Simulation summary

| formula | case | method | remark | result |
|---|---|---|---|---|
| hydroxylated TiO₂ (anatase) (001), 4.7 terminal OH/nm^2 | reaction OH* + tBuOH → OtBu* + H2O (surface group's replacement), 1.28 nm² supercell | transition-state theory on rev-vdW-DF2//r2SCAN+rVV10 | not checked against measurements; the products lie above the transition state | log k (base 10, s⁻¹) referenced to the adsorbed state, T = 100 °C 8.0; log k (base 10, s⁻¹) referenced to the adsorbed state, T = 200 °C 9.1; log k (base 10, s⁻¹) referenced to the adsorbed state, T = 300 °C 9.8; log k (base 10, s⁻¹) referenced to the adsorbed state, T = 400 °C 10.3 |
| β-Si₃N₄(0001) with surface group densities of 6.0 nm⁻² for NH₂ and 6.0 nm⁻² for NH | etch step (*N)2GeF2 + HF(g) + H2O(g) → (*N)GeF3···*NH + H2O(g) (HF adding across the Ge-N back bond, with H2O as the proton's relay; once the site has reacted with 1 HF; Ge in place of the reacting Si atom; the site also has a dative bond to *NH2), cell area 1.50 nm² | transition-state theory on rev-vdW-DF2//r2SCAN+rVV10 | r2SCAN+rVV10 missed its lab check on barriers; a higher saddle may lie on the way | decadic logarithm of the barrier-crossing rate constant in s⁻¹ from the adsorbed state at 25 °C -2.5; decadic logarithm of the barrier-crossing rate constant in s⁻¹ from the adsorbed state at 250 °C 4.0; decadic logarithm of the barrier-crossing rate constant in s⁻¹ from the adsorbed state at 600 °C 7.5 |
| (101)-oriented alpha-cristobalite SiO₂ with a silanol number of 4.9 OH/nm2 (all single silanols) | reaction O-SiH(NMe2)2* + tBuOH → O-SiH(NMe2)(OtBu)* + HNMe2 (co-reactant's ligand exchange; following O-H* + SiH(NMe2)3 → O-SiH(NMe2)2* + HNMe2; the grafted Si is bonded to one O of the surface), cell area 1.63 nm² | transition-state theory on rev-vdW-DF2//r2SCAN+rVV10 | r2SCAN+rVV10 missed its lab check on barriers; a higher saddle may lie on the way | decadic logarithm of the unimolecular rate constant (s⁻¹) for reaction of the adsorbed complex at 100 °C -3.6; decadic logarithm of the unimolecular rate constant (s⁻¹) for reaction of the adsorbed complex at 200 °C -0.4; decadic logarithm of the unimolecular rate constant (s⁻¹) for reaction of the adsorbed complex at 300 °C 1.7; decadic logarithm of the unimolecular rate constant (s⁻¹) for reaction of the adsorbed complex at 400 °C 3.1 |
| F-terminated Si(100)-(2×1) (one F per dimer atom) | etch step (*O)(*Si)(*SiF)SiF + HF(g) → (*O)(*Si)SiF2 + *SiHF (HF breaking the Si-Si dimer bond; O inserted in one of its back bonds), cell area 1.18 nm² | transition-state theory on HSE06-D3(BJ)//r2SCAN+rVV10 with a ωB97M-V cluster correction | r2SCAN+rVV10 missed its lab check on barriers | decadic logarithm of the barrier-crossing rate constant in s⁻¹ from the adsorbed state at 25 °C -15.7; decadic logarithm of the barrier-crossing rate constant in s⁻¹ from the adsorbed state at 250 °C -3.7 |
| otherwise adsorbate-free GaN(101̄0) surface | reaction SiH2Cl2(g) + NH2* → NH(SiH2Cl)* + HCl(g) (exchange with a surface group; the two bonds swap partners) at a surface Ga atom, next to an H-covered N atom, in-plane cell area 1.32 nm² | transition-state theory on HSE06-D3(BJ)//r2SCAN+rVV10 | not checked against measurements; a barrierless path may exist; a lower path may exist; the products lie above the transition state | log k (base 10, s⁻¹) relative to an intermediate as the starting state, T = 700 °C 6.3; log k (base 10, s⁻¹) relative to an intermediate as the starting state, T = 900 °C 7.7; log k (base 10, s⁻¹) relative to an intermediate as the starting state, T = 1100 °C 8.7 |
| hydroxylated β-Ga₂O₃(010) with a terminal-OH coverage of 5.8 per nm² and a bridging-OH coverage of 5.8 per nm² | reaction OH* + EtOH → OEt* + H2O (surface group's replacement), 1.37 nm² supercell | transition-state theory on rev-vdW-DF2//r2SCAN+rVV10 | not checked against measurements; the barrier may be largely the molecule's release from another site; the products lie above the transition state | log k (base 10, s⁻¹) referenced to the adsorbed state, T = 300 °C 8.2; log k (base 10, s⁻¹) referenced to the adsorbed state, T = 400 °C 8.9 |
| bare TiN(100) facet | reaction NH3 → NH2* + H* (dissociative adsorption), 1.16 nm² supercell | transition-state theory on rev-vdW-DF2//r2SCAN+rVV10 | r2SCAN+rVV10 missed its lab check on barriers; its electronic state is in doubt | log k (base 10, s⁻¹) referenced to the adsorbed state, T = 400 °C 5.2 |
| a-Al₂O₃ with an areal fluorine density of 7.2×10¹⁴ cm⁻² | ligand transfer F* + NbCl5 → Cl* + NbFCl4, which hands Cl to a top Al atom (originally bonded to 2 O and 2 F), 1.11 nm² supercell | transition-state theory on HSE06-D3(BJ)//r2SCAN+rVV10 | r2SCAN+rVV10 missed its lab check on barriers; a higher saddle may lie on the way; one patch of a glass that a learned potential made; the products lie above the transition state; the surface is metastable, as it has a lower form | common logarithm of the elementary-step rate constant in s⁻¹ at 150 °C, referenced to the adsorbed state 4.4; common logarithm of the elementary-step rate constant in s⁻¹ at 250 °C, referenced to the adsorbed state 6.0; common logarithm of the elementary-step rate constant in s⁻¹ at 350 °C, referenced to the adsorbed state 7.1 |
| Ge(111), with one H on each top Ge atom | etch step (*Ge)GeH(OH)2 → *GeH + Ge(OH)2(g) (Ge(OH)2 leaving), 1.25 nm² cell | transition-state theory on r2SCAN+rVV10 | this method missed its lab check on barriers | decadic logarithm of the rate coefficient in s⁻¹ for passage over the barrier at 25 °C -17.3; decadic logarithm of the rate coefficient in s⁻¹ for passage over the barrier at 250 °C -4.0; decadic logarithm of the rate coefficient in s⁻¹ for passage over the barrier at 600 °C 3.0 |
| otherwise hydrogen-terminated InN(0001) 2×2 surface with nitrogen adatoms | reaction CH3* + H* → CH4(g) (recombinative desorption) at an adatom and the nearest rest atom (N-CH3 and In-H), 1.30 nm² supercell | transition-state theory on HSE06-D3(BJ)//r2SCAN+rVV10 | r2SCAN+rVV10 missed its lab check on barriers; a lower path may exist | common logarithm of the reaction rate constant over the barrier (s⁻¹) at T = 400 °C -18.0; common logarithm of the reaction rate constant over the barrier (s⁻¹) at T = 550 °C -12.2; common logarithm of the reaction rate constant over the barrier (s⁻¹) at T = 700 °C -8.2 |
| clean AlSb(110) surface | reaction GaCl3(g) → GaCl2* + Cl* (dissociative adsorption; GaCl2 goes to the Sb atom and Cl to the Al atom) at two bonded surface atoms (bare Al and bare Sb), 1.61 nm² supercell | transition-state theory on ωB97M-V//r2SCAN+rVV10 | r2SCAN+rVV10 missed its lab check on barriers; the saddle may be that of another motion | log k (base 10, s⁻¹) referenced to the adsorbed state, T = 400 °C 9.2; log k (base 10, s⁻¹) referenced to the adsorbed state, T = 550 °C 9.9; log k (base 10, s⁻¹) referenced to the adsorbed state, T = 700 °C 10.4 |
| InP (110) surface, no adsorbates | etch step Cl2(g) → Cl (on 1 In and 1 P) + Cl (on 1 In), with the surface's In-P parted (Cl2 breaking its Cl-Cl bond), 1.47 nm² supercell | transition-state theory on rev-vdW-DF2//r2SCAN+rVV10 | not checked against measurements | common logarithm of the elementary-step rate constant in s⁻¹ at 600 °C, referenced to the adsorbed state 12.3 |
| F-terminated bixbyite In₂O₃(111) (3.4 F nm⁻²) | ligand transfer F* + HI → I* + HF, which hands I to a top In atom (originally bonded to 3 O and 3 F), 1.78 nm² supercell | transition-state theory on r2SCAN+rVV10 | this method missed its lab check on barriers; the reagent may bind far more strongly at the surface's O | common logarithm of the elementary-step rate constant in s⁻¹ at 150 °C, referenced to the adsorbed state 5.8; common logarithm of the elementary-step rate constant in s⁻¹ at 250 °C, referenced to the adsorbed state 7.0; common logarithm of the elementary-step rate constant in s⁻¹ at 350 °C, referenced to the adsorbed state 7.8 |
| hydroxylated rutile SnO₂ (110) surface with terminal and bridging OH densities of 4.7 and 4.7 nm⁻² respectively | reaction O-SnBr3* + H2O → O-SnBr2(OH)* + HBr (co-reactant's ligand exchange; following O-H* + SnBr4 → O-SnBr3* + HBr; the grafted Sn is bonded to one O and one OH of the surface), 1.29 nm² supercell | transition-state theory on r2SCAN+rVV10 | this method missed its lab check on barriers; sensitive to the slab's thickness; the products lie above the transition state | log k (base 10, s⁻¹) referenced to the adsorbed state, T = 300 °C 5.7; log k (base 10, s⁻¹) referenced to the adsorbed state, T = 400 °C 6.7 |
| otherwise clean Si(111)-2×2 with adatoms | reaction F* + H* → HF(g) (recombinative desorption) at an adatom and the nearest rest atom (Si-F and Ge-H), 1.54 nm² supercell | transition-state theory on HSE06-D3(BJ)//r2SCAN+rVV10 | r2SCAN+rVV10 missed its lab check on barriers | common logarithm of the reaction rate constant over the barrier (s⁻¹) at T = 400 °C -5.5; common logarithm of the reaction rate constant over the barrier (s⁻¹) at T = 600 °C -1.2; common logarithm of the reaction rate constant over the barrier (s⁻¹) at T = 800 °C 1.6; common logarithm of the reaction rate constant over the barrier (s⁻¹) at T = 1000 °C 3.5 |
| otherwise clean AlN(10-10) | reaction H* + H* → H2(g) (recombinative desorption) at two top atoms that face each other across a trough (Al-H and N-H), 1.23 nm² cell | transition-state theory on r2SCAN+rVV10 | this method missed its lab check on barriers; the products lie above the transition state | common logarithm of the reaction rate constant over the barrier (s⁻¹) at T = 1100 °C 9.1; common logarithm of the reaction rate constant over the barrier (s⁻¹) at T = 1350 °C 9.7; common logarithm of the reaction rate constant over the barrier (s⁻¹) at T = 1600 °C 10.1 |